Computed values

compound; system; method; remark; reaction energy from separated reactants to separated products [eV]
SiO₂ on strained Si₀.₇₅Ge₀.₂₅(001), lattice-matched in-plane to Si; Si dangling bond (backed by two Si and one Ge, a centre of the Pb family) near the interface, 0.9 Å into the Si0.75Ge0.25 from interface 1, total charge 0, reaction: Si• + HF → Si-F + H; LC-ωPBE; "one path at one site in one model; not checked against measurements"; 0.16